Computed values

PBEsol gives Al2 In1 Sb4 Ti1 (I-4) a volume of 30.9 Å³ per atom.
PBE0+SOC gives Zn2TiGeO6 (R3) a lowest optical phonon at the zone centre (negative if imaginary) of 110.7 cm⁻¹.
PET-OMat-S (machine-learned potential) predicts that Nb2 Pt1 (I4/mcm) has a lowest optical phonon at the zone centre (negative if imaginary) of 83.21 cm⁻¹.
PET-OMAD-S (machine-learned potential) gives Ca1 Ge1 Zn1 (P4/nmm) a lowest optical phonon at the zone centre (negative if imaginary) of 92.86 cm⁻¹.
LAK gives Pt2AgGa (P4/mmm) a density of states within about 0.2 eV of the Fermi level of 0.227 states/eV per atom and a mean Fermi velocity of 10.72 10⁵ m/s.
PBEsol predicts that ordered In0.5Al0.5P (R3m) ((11-20) in-plane biaxial strain of +3%, no out-of-plane cell relaxation) (remark: without LO-TO splitting) has a highest zone-center phonon frequency of 405 cm⁻¹.
MACE-MPA-0 (machine-learned potential) predicts that Ag1 Ca2 Pd3 (R-3m) has a shear modulus (Hill average) of 34.31 GPa, a Young's modulus (Hill average) of 89.28 GPa, an elastic constant C11 of 127.2 GPa, an elastic constant C12 of 48.39 GPa, an elastic constant C13 of 47.27 GPa and an elastic constant C33 of 133.9 GPa.
PBEsol gives Au1 F6 Fe1 (R-3) a volume of 14.7 Å³ per atom.
PET-OMAD-S (machine-learned potential) predicts that Ag1 Li1 Se1 (Pmn2_1) has a volume of 19.4 Å³ per atom.
SevenNet-0 (machine-learned potential) predicts that Ca3 In1 O1 (Pm-3m) has a bulk modulus of 52 GPa.
LDA gives O1 Ti6 (P-31m) (ε_[11-20] = +2%, uniaxial) a density of states within about 0.2 eV of the Fermi level of 0.775 states/eV per atom, an energy relative to the unstrained cell of 2.850 meV/atom and a uniaxial stress, positive in tension of 2.776 GPa.
r2SCAN+D4 gives SrLa2AlN (P4/mmm) a density of states within about 0.2 eV of the Fermi level of 0.525 states/eV per atom.